According to HSE06 on r2SCAN geometries, an O atom (bonded to 2 Ga and 1 Zn; 4.00 Å from the defect) at interstitial H (charge -1; as H on metal; nearest metals Zn at 1.6 Å, Zn at 1.7 Å, Ga at 3.0 Å, Ga at 3.1 Å and Zn at 3.6 Å) in In-Ga-Zn oxide (amorphous, 1:1:4 metal atomic ratio) (remark: such values missed their lab check; a learned potential made the glass; usually not the lowest form at this charge) has a ¹⁷O NMR quadrupolar coupling parameter C_Q of 5.82 MHz. According to rev-vdW-DF2//r2SCAN+rVV10, the reaction SiH2Cl* → SiH2* + Cl* (decomposition of an adsorbed fragment; the group's Cl moves to a surface Ge atom that is three or more bonds from its site, and its Si atom bonds to a surface Ge atom that is two bonds from its site) at the two atoms of one dimer (Ge-SiH2Cl and Ge-Cl) on otherwise clean Ge(001) surface in its 2×1 reconstruction under +1.5% in-plane strain (2.64 nm² supercell) (remark: r2SCAN+rVV10 missed its lab check on barriers; a state with two lone dangling bonds may have a lower, spin-polarized form; may be too high, as neighbouring dimers tilt alike at a saddle) has a reaction barrier of 0.96 eV and an activation energy of the reverse reaction of 0.34 eV. According to r2SCAN+rVV10, H2 adsorbed at the bare (0001) face of β-Si3N4 (coverage 0.67 per nm², reacted: split into H (on N) and H (on Si), 1 H-H bond opened) (remark: not checked against measurements; the surface is metastable, as it has a lower form) has a reactive adsorption energy from the gas (negative if exothermic) of -2.24 eV. According to r2SCAN, the tetragonal (P42/nmc) phase of Hf0.5Zr0.5O2 doped with Sr on 6.25% of cation sites, with 3.12% of the O sites vacant for charge compensation (Hf15Zr15Sr2O62 SQS supercell, one configuration, matched to the polar phase's (001) plane at +2% biaxial strain, own lowest-energy orientation) (remark: not checked against measurements; the tetragonal cell is distorted, and is tetragonal only on average) has an average high-frequency dielectric constant ε∞ of 4.70.